{"formula": "KBH4", "sg": "P42/nmc", "case": "(100) surface, 7.0 Å film", "xc": "DFT (LDA)", "ionization potential [eV]": 6.46}
{"formula": "Li2HCl (11-20)", "sg": "R-3m, no. 166", "case": "8.3 Å thick layer", "xc": "DFT (LDA)", "calculated band gap [eV]": 3.30}
{"formula": "MoFePtNi", "sg": "I-4m2, no. 119", "xc": "PBEsol+DMFT", "largest lasting moment of a d shell in the paramagnet [μB]": 1.597, "largest instantaneous moment of a d shell [μB]": 2.269, "mass enhancement of the quasiparticles": 2.673}
{"formula": "CsCrSe2 (11-20)", "sg": "R-3m, no. 166", "case": "7.7 Å thick layer", "xc": "PBEsol+DMFT", "largest lasting moment of a d shell in the paramagnet [μB]": 3.279, "largest instantaneous moment of a d shell [μB]": 3.466}
{"formula": "AgSbH6", "sg": "Fm-3m, no. 225", "xc": "hybrid DFT (HSE06)", "remark": "doubtful: it includes the strain energy of another functional's geometry", "formation energy [eV per atom]": 0.46}
{"formula": "dicobalt boride (Co2B)", "sg": "I4/mcm, no. 140", "case": "point defect Al_B, 1 of 8 replaced", "xc": "DFT (r2SCAN)", "density of states within about 0.4 eV of the Fermi level [states/eV per atom]": 0.682, "spin polarisation near the Fermi level [%]": -63.05, "net spin moment of the cell [μB]": 21.55, "largest spin moment on one atom [μB]": 1.514}
{"formula": "Hf3RhCu2", "sg": "P4/mmm, no. 123", "xc": "DFT-PBEsol", "elastic constant C33 [GPa]": 188.0, "elastic constant C44 [GPa]": 54.95, "Poisson's ratio (Hill average)": 0.389}
{"formula": "Cd2ZnTe3", "sg": "C2, no. 5", "xc": "r²SCAN+D4", "calculated band gap [eV]": 1.34}
{"formula": "Cu3VS4", "sg": "I-42m, no. 121", "case": "point defect Mo_V, 1 of 4 replaced", "xc": "BLYP", "remark": "doubtful: the moment doesn't fit the electron count, so bands are partly filled on this k-mesh", "net spin moment of the cell [μB]": 0.704, "largest spin moment on one atom [μB]": 0.217}
{"formula": "CaCuAs", "sg": "P63/mmc, no. 194", "case": "point defect Ge_As, 1 of 8 replaced", "xc": "PET-OMat-S (machine-learned potential)", "substitution energy [eV]": 1.13}
{"formula": "ordered InP0.2As0.8 (100)", "sg": "Imm2, no. 44", "case": "4.3 Å thick layer", "xc": "DFT (r2SCAN)", "electron affinity [eV]": 3.47}
{"formula": "thallium gallium selenide (TlGaSe2)", "sg": "I4/mcm, no. 140", "case": "(100) surface plane, 8.0 Å thick layer", "xc": "GLLB-SC", "calculated smallest direct gap [eV]": 2.206}